Calculated properties

HSE06 run on Ba₂ZrMnO₆ in P4/mmm (remark: not the ground state) finished: maximum local spin moment = 2.709 μB
r²SCAN run on NaLi3Ni4O8 in C2/m finished: maximum local spin moment = 1.620 μB
PBE run on Nb₂CoC₂ in P4/mbm finished: maximum local spin moment = 0.220 μB
LDA run on CoCl₂ in C2/m, in the unit cell of MnCl₂ finished: maximum local spin moment = 2.304 μB; vs measured: unstrained CoCl2 (rhombohedral, R-3m): ordered moment 3.1 μB (for Co, neutron diffraction)
PBE+U run on Eu₃STe₂ in P3̄m1 finished: maximum local spin moment = 6.734 μB
PBE run on WNiP₈ in P3̄1c finished: maximum local spin moment = 0.000 μB
PBE run on Lu₃Cr₂Si₃ in Cmcm finished: maximum local spin moment = 2.150 μB
r²SCAN run on spinel CoFe₂O₄ in Fd3̄m finished: maximum local spin moment = 4.090 μB
LDA run on Mn₂Cu₃Ni₃ in P4̄m2 finished: maximum local spin moment = 3.321 μB
PBE run on PbMnSe₂ in I4₁/amd finished: maximum local spin moment = 4.277 μB
PBE+U run on Cu₂SbFe₃O₈ in R3̄m finished: maximum local spin moment = 4.230 μB
r²SCAN run on FeTa2VO8 in Imm2 finished: maximum local spin moment = 4.110 μB